{"compound": "F-terminated Si(100)-(2×1) (one F per dimer atom)", "system": "surface Si atom (bonded to 3 Si, and to C of the adsorbate; 1.4 Å below the adsorbate-free surface's top heavy atom) beside reacted AlMe2Cl (split into CH3AlClF (with F from the slab, on F) and CH3 (on Si)), surface coverage 0.85 nm⁻²", "method": "PBEsol ΔSCF on r²SCAN+rVV10 geometries", "remark": "its lab check passed, but had no case like this; other products may be lower", "binding energy Eb of the silicon 2p3/2 level with respect to the vacuum level of the surface without adsorbates (calibrated to one measured line) [eV]": 105.75, "ΔEB(Si 2p3/2) relative to the substrate line [eV]": 0.11}
{"compound": "amorphous SiO2 with 4.1 OH per nm²", "system": "surface Si atom (bonded to 3 O, and to O of the adsorbate; 1.7 Å below the adsorbate-free surface's top heavy atom) beside reacted SO2 (inserted into a surface Si-O bond), coverage 0.69 per nm²", "method": "PBEsol ΔSCF on r²SCAN+rVV10 geometries", "remark": "its lab check passed, but had no case like this; one small patch, and a learned potential made the glass; the surface is metastable, as it has a lower form; other products may be lower", "binding energy Eb of the silicon 2p3/2 level with respect to the vacuum level of the surface without adsorbates (calibrated to one measured line) [eV]": 108.84, "ΔEB(Si 2p3/2) relative to the substrate line [eV]": 0.25}